DFT results

r2SCAN meta-GGA gives TiYAs in P4/nmm a Js of 0.12 T and a spin polarization of the density of states at the Fermi level of -8 %.
r²SCAN+U gives FeYSbO₆ in P312 a Js of 0.42 T.
r2SCAN meta-GGA gives LaP6N12H4 in Aem2 a Js of 0.047 T.
r²SCAN+U gives Ir₂FeBa₄O₁₀ in Cmc2₁ a Js of 0.28 T and a spin polarization of the density of states at the Fermi level of -90 %.
r²SCAN+U predicts that Cd(VO)2(PO4)2 in P21/c has a Js of 0.13 T.
r2SCAN meta-GGA gives Rh₂MnSc in P4/mmm a Js of 0.86 T and a spin polarization of the density of states at the Fermi level of 17 %.
r2SCAN meta-GGA gives RhMnCaSi₂ in I4̄m2 a Js of 0.39 T and a spin polarization of the density of states at the Fermi level of 17 %.
r2SCAN meta-GGA gives Sc2Mn12Si7 in P-6 a Js of 0.031 T and a spin polarization of the density of states at the Fermi level of -10 %.
r2SCAN meta-GGA gives Ca6Pd2In in Immm a Js of 0.030 T and a spin polarization of the density of states at the Fermi level of -33 %.
r2SCAN meta-GGA gives Ga₂CoMgBa in P4/mmm a Js of 0.098 T and a spin polarization of the density of states at the Fermi level of 18 %.
r²SCAN+rVV10 predicts that C₈H₁₆CuN₈Ni in P1̄ has a Js of 0.037 T.
r2SCAN meta-GGA predicts that FeCrTa₂ in Cmcm has a Js of 0.24 T and a spin polarization of the density of states at the Fermi level of 12 %.
r2SCAN meta-GGA gives Pd₃LaBa₄O₁₂ in C2/m a Js of 0.038 T and a spin polarization of the density of states at the Fermi level of -79 %.
r²SCAN+U gives Pu₃NpK₄O₈ in R3̄m a Js of 0.37 T.
r2SCAN meta-GGA predicts that In₂Ti₆N in I4/mmm has a Js of 0.22 T and a spin polarization of the density of states at the Fermi level of -53 %.
r²SCAN+U predicts that Ni₄Cu₃AgO₁₂ in Im3̄ has a Js of 0.13 T and a spin polarization of the density of states at the Fermi level of 100 %.